Mg3MnH7 [P63/mmc], (10-10) surface, ending in Mg2H3 over 4 H
functional: r2SCAN meta-GGA
surface energy: 0.56 J m⁻²

monoclinic Ca3PtZn3(001) surface [#12], Zn-terminated, with CaPt beneath
functional: r2SCAN meta-GGA
surface energy: 0.81 J m⁻²